First-principles data

1. Ca2RhPdSn4 (Amm2), Rh_Sn^{×} center (next to 5 Ca, 2 Pd, 1 Rh and 4 Sn), cell size N_atoms = 32: HSE06 hybrid DFT density of states within about 0.4 eV of the Fermi level 0.336 states/eV per atom
2. Sc3Ni7B2 (C2/m): DFT-LDA density of states within about 0.4 eV of the Fermi level 0.613 states/eV per atom
3. CaGa2As2 (P63/mmc), Hg substituting for Ga, 1 in 28: GGA-PBEsol (remark: doubtful) substitution energy 0.51 eV
4. Y5C (R-3m), C_i^{×} center, Y-rich case, periodic cell with 24 atoms: BEEF-vdW (remark: doubtful: it includes the strain energy of another functional's geometry) defect formation energy 0.20 eV
5. YPd5Al (P4/mmm), Ag_Pd center (12-fold site), 1 of 20 replaced: MACE-MPA-0 (machine-learned potential) substitution energy 0.73 eV
6. Fe2Ni3Cu (P4/mmm): r2SCAN meta-GGA energy of formation -0.05 eV per atom
7. VRh (P4/mmm), In_Rh center, 1 of 16 replaced: GGA-PBEsol substitution energy 0.95 eV
8. β′-Mg9Si5, Pt_Si center (site 3 of 3), 1 of 10 replaced: r2SCAN meta-GGA lattice constant a 7.218 Å, lattice constant c 11.93 Å, mean distance from the doped site to its 9 nearest neighbours 2.749 Å, change in volume per atom -0.823 %